Formula & Space group & System & Method & Remark & Result \\
\hline
aqueous cleavage of the Zn-O bond of Zn(OH)(H2O)2-OIn(OH)2(H2O) (a cluster model of an oxide of In, Ga, Zn or Sn, such as IGZO or ITO) by HF with H3O⁺ & - & 1 M preassembled etchant plus 3 more explicit water molecules, initial binding of the incoming ligand at the metal, not the lowest channel identified & ωB97M-V/C-PCM//B3LYP-D4 & this method missed its lab check; the metal has fewer neighbors than in many solids, so may react far more easily than its film; the metal may hold too few waters; ωB97M-V's barriers on metals are below measured ones; forms with a further bridge, which can be much lower, were left out & ΔG‡ at 25 °C (maximum rise in G from the reactants or any prior minimum) 60.5 kJ/mol \\
α-cristobalite SiO2 (101) with silanol number αOH = 4.9 nm⁻² (single silanols) & - & O atom (in C5CrO5; bonded to C; accepting an H bond from O; one of 4 alike) of the adsorbed product of the step Cr(CO)6 → Cr(CO)5* + CO, 0.61 nm⁻² coverage & r2SCAN+rVV10 & the product may have lower forms & bonded O–C distance 1.15 angstrom; d(H···A) of the H-bond accepted from O 1.94 angstrom; z coordinate relative to the highest non-hydrogen atom of the slab without adsorbate 1.5 angstrom \\
hexagonal Al3Ir & P6_3/mmc, No. 194 & freestanding 1.2-nm-thick (10-10)-oriented thin film, 10-layer slab, Al-terminated on both sides & PBEsol + non-self-consistent spin-orbit coupling on rescaled r2SCAN geometries & partly reconstructed from the ideal cut & Fermi-level DOS per atom 0.341 states/(eV atom) \\
pristine α-Al2O3(0001) & - & intact adsorbed SiH2, 0.73 nm⁻² coverage & r2SCAN on r2SCAN+rVV10 geometries & at best metastable, as a reacted form is lower & adsorbate-induced vacuum level shift relative to the adsorbate-free surface 0.14 eV \\
MoS2 monolayer & - & one impact of a neutral 25 eV Ne atom, θ = 0°, impact point 0.1 Å from the topmost Mo, trajectory 1.77 Å and 1.80 Å from two uppermost S atoms, T = 0 K, depth measured downward from the host's top atom, negative above it & r2SCAN molecular dynamics & one trajectory, not a mean & lattice kinetic energy of the slab at time 32.2 fs 10.61 eV; lattice kinetic energy of the slab at time 40.3 fs 7.77 eV; lattice kinetic energy of the slab at time 47.9 fs 6.27 eV; lattice kinetic energy of the slab at time 55.2 fs 5.78 eV; lattice kinetic energy of the slab at time 98.4 fs 5.84 eV; lattice kinetic energy of the slab at time 685.4 fs 5.51 eV \\
Si2Cl6 adsorbed on the Co/Si-terminated (100) surface of CoSi precovered with 0.6 iPr-dad per nm² & - & 1.56 nm² cell, iPr-dad: 1,4-diisopropyl-1,4-diazabutadiene & rev-vdW-DF2 & this method missed its lab check on clean surfaces; an adsorbed state may be short-lived & surface binding energy of the adsorbate, Eb (negative if bound) -1.61 eV \\
bare WC(0001), ending in W & - & ordered monolayer of the carboxylic acid C5H10O2 (R-COOH → RCOO* + ½ H2, R = butyl), surface density 3.9 molecules per nm², 2 in each cell & BEEF-vdW on rev-vdW-DF2 geometries & not checked against measurements & surface work function prior to functionalisation 5.11 eV \\
AlN & - & zirconium-hydrogen pair (Zr_{Al}–H_{i}), charge -1, spin 1/2, about Cs symmetry, nucleus: Zr with 1 H at 1.85 Å and 5 N at 2.09 to 2.81 Å, part of the defect and with the most spin & PBEsol on HSE06 geometries & hardly checked against measurements for such a metal; much of the isotropic part may be the PAW potential's error; the isotropic part is numerically unsure by about 3 MHz; the orbital term is left out, and may be large; the isotropic part lacks core polarization & ⁹¹Zr isotropic hyperfine coupling constant 40.2 MHz \\
F diffusion along the (10-12)[1-210] symmetric tilt grain boundary in hcp Ru & - & - & PBEsol & the same calculation in r2SCAN missed its lab check & E(substitutional F) − E(most stable F state there) 0.00 eV; energy of the F–vacancy complex on Ru sites above the most stable F configuration there 0.61 eV; relative energy of interstitial F, referenced to the most stable F state there 0.43 eV \\
bilayer of a-HfO2 on top of a-InGaZnO4 & - & O vacancy (charge 0; 2.4 Å into the amorphous InGaZnO4 from the interface; nearest its centre are In at 1.8 Å, In at 2.4 Å and O at 2.5 Å) in a stack & PBEsol on HSE06 geometries & atoms' shifts narrowly missed their lab check; one small model of the interface; includes a wider rearrangement of the stack; atoms move off their sites & defect-induced O 1s XPS binding energy shift in the initial-state approximation for the one atom of the lower-valued of 2 types located 3.2 Å from the center of the defect -0.29 eV; defect-induced O 1s XPS binding energy shift in the initial-state approximation for the one atom of the higher-valued of 2 types located 3.2 Å from the center of the defect -0.19 eV; initial-state Ga 2p BE with the defect minus that without it, for one atom 3.2 Å from the defect center 0.18 eV; defect-induced O 1s XPS binding energy shift in the initial-state approximation for the one atom of the lower-valued of 2 types located 3.4 Å from the center of the defect -0.54 eV; defect-induced O 1s XPS binding energy shift in the initial-state approximation for the one atom of the higher-valued of 2 types located 3.4 Å from the center of the defect -0.22 eV; defect-induced O 1s XPS binding energy shift in the initial-state approximation for the one atom of the lower-valued of 2 types located 3.5 Å from the center of the defect -0.47 eV \\
NH3-assisted hydrolysis of the Si–Ge bond in the SiGe cluster model Si(OH)3-GeH3 in aqueous solution & - & associative attack at 1 molar etchant, with 3 more water molecules included explicitly & LC-ωPBE-D3(BJ)/SMD//B3LYP-D4 & this method missed its lab check; the change with temperature is unreliable; ωB97M-V's barriers for Ge and SiGe are far above those from measured etch rates & common logarithm of the transition-state theory (TST) rate per bond per second in 1 molar etchant at 80 °C 2.0 \\
CHF3 adsorbed at the a-HfO2 surface with an F density of 6.7 per nm² & - & molecular adsorbate, areal density 0.84 nm⁻² & HSE06-D3//r2SCAN+rVV10 & not checked against measurements; one small patch, and a learned potential made the glass; the surface is metastable, as it has a lower form & adsorption energy, negative when adsorption is favourable -0.54 eV \\
tetragonal (P42/nmc) HfO2 doped with 6.25 at.% Sn (cation basis) & - & epitaxially strained to the (001) plane of the polar phase at 0% biaxial strain, in its own lowest-energy orientation, single Hf30Sn2O64 SQS & r2SCAN+rVV10 & the tetragonal cell is distorted, and is tetragonal only on average & average Bader charge of Sn 2.61 e; average Bader charge of Hf 2.74 e; average Bader charge of O -1.36 e \\
reaction Rh(acac)(cod)* → Rh(cod)* + acac* on Rh(211) precovered with 7.9 O per nm² & - & 1.78 nm² cell, acac: acetylacetonate, cod: 1,5-cyclooctadiene & r2SCAN+rVV10//rev-vdW-DF2 & the same calculation in rev-vdW-DF2 missed its lab check on clean surfaces' barriers; the surface itself rearranges; only an estimate, as no saddle converged; the slab's lower magnetic state isn't used & activation barrier relative to the adsorbed reactant 0.49 eV \\
otherwise adsorbate-free GaSb(110) surface & - & reaction In(CH3)2* → InCH3* + CH3* (decomposition of an adsorbed fragment; the group's CH3 moves to a surface Ga atom that is three or more bonds from its site, and its In atom bonds to a surface Ga atom that is bonded to its site) at two bonded surface atoms (Ga-CH3 and Sb-In(CH3)2), 1.58 nm² surface cell & r2SCAN+rVV10 & the surface rearranged as it relaxed & ΔZPE‡ -0.02 eV; change in zero-point energy on reaction 0.00 eV \\
cubic C & Fd-3m, No. 227 & tin-hydrogen pair (Sn_{C}–H_{i}), charge +1, nearly C3v symmetry, local vibrational mode: the highest of 2, mainly a stretch of C-H & RPBE at r2SCAN's lattice & - & harmonic vibrational wavenumber 3175 cm^-1 \\
adsorbate-free GaN(10-10) & - & ordered monolayer of the alcohol C10H5F17O (R-OH → RO* + H*, R = 1H,1H,2H,2H-perfluorodecyl, H* on a surface anion), surface density 3.04 molecules per nm², 1 in each cell & rev-vdW-DF2 & not checked against measurements & energy change per molecule on reaction of the gas with the uncoated surface (negative if energy is released) -3.11 eV; ΔE_rxn per unit area (vs uncoated surface + gas, negative if exothermic) -9.4 eV/nm² \\
Si4O5N2 on (001) silicon & - & N atom (bonded to 2 Si at 1.61 Å with an angle of 157°; 3.7 Å from the defect's centre; 1.7 Å into the amorphous Si4O5N2 from the interface) at an N vacancy (charge -1; 1.6 Å into the amorphous Si4O5N2 from the interface) in a stack & r2SCAN ΔSCF on HSE06 geometries & atoms' shifts narrowly missed their lab check; one small model of the interface & XPS binding-energy shift of N 1s from the same atom's defect-free value -3.36 eV \\
monoclinic Ga2O3 & - & aluminum-vacancy pair (AlGa–VO), Ga site: 6-fold O coordination, mean distance 2.00 Å, O site: 4-fold Ga coordination, mean distance 2.01 Å, net moment 0 μB (q = +2) and 1 μB (q = +1), metastable geometry for q = +1 & HISS & one charge is never the lowest (negative U); it has rearranged away from the named sites; the pair isn't bound at some charges; such values missed their lab check & reorganisation energy λ for q = +2, starting at the q = +1 equilibrium geometry 1.29 eV; Huang–Rhys factor S for relaxation in charge state +2 from the geometry of charge state +1 37; effective phonon energy ħΩ in charge state +2, along the +2/+1 configuration coordinate 30 meV; effective phonon energy ħΩ in charge state +1, along the +2/+1 configuration coordinate 26 meV \\
O vacancy in the near-interface region of SiO2 on polar-face Al0.25Ga0.75N & - & 1.4 Å into a-SiO2 from interface 1, where SiO2 meets the metal-polar (0001) face of Al0.25Ga0.75N, neighbours: 1 Ga, 2 Si & HSE06 & one site in one model; a metastable level; includes a wider rearrangement of the stack; the carrier is trapped on other atoms nearby; not converged with the cell's size; this method missed its lab check; includes rebonding & vertical charge transition level above the Al0.25Ga0.75N VBM (charge 0 → +1) 0.69 eV; E_rel (q: 0 → +1, after the vertical transition) 2.12 eV; configuration-coordinate difference ΔQ between the +1 and 0 charge states 15.4 amu^½ Å \\
pristine Al(111) & - & ordered monolayer of the thiol C11H25NS (R-SH → RS* + ½ H2, R = 11-aminoundecyl), surface density 4.15 molecules per nm², 2 in each cell & r2SCAN+rVV10 on rev-vdW-DF2 geometries & this kind of calculation missed its lab check; such changes were mostly too negative; a thicker slab binds a little more weakly & Φ_coated − Φ_uncoated -1.56 eV \\
non-crystalline SnO2 & - & one Ar atom, at one cell's bottleneck, in a ring of 5 Sn and 5 O atoms, centred 1.46 Å from the nearest atom of the undisturbed glass, closest contact Ar to O 2.46 Å & r2SCAN+rVV10 & not checked against measurements; a learned potential made the glass; bonds of the glass change & permeation barrier (highest point on the lowest-barrier path through the glass, relative to the free gas) 3.97 eV; diffusion barrier (highest point on the lowest-barrier path through the glass, relative to the lowest-energy site) 2.95 eV; zero-point energy correction to the permeation barrier 0.03 eV \\
WBr5 + CH3OH → W(CH3O)Br4 + HBr (gas-phase protonolysis) & - & - & ωB97M-V//ωB97X-D3(BJ) & this method missed its lab check on activation energies; strong spin-orbit coupling is left out & 298 K activation enthalpy for the doublet channel measured from the separated-reactant asymptote -7.3 kJ/mol \\
Ti_i (within the layer) in free-standing single-layer TiS3 & - & - & rev-vdW-DF2 & a carrier spreads over the cell; the same atoms are lower as another defect; such values missed their lab check & (+/0) thermodynamic transition level above the valence band edge 0.16 eV; (+/0) thermodynamic transition level below the conduction band edge 0.13 eV; ε(+1/0) vs. vacuum -5.41 eV \\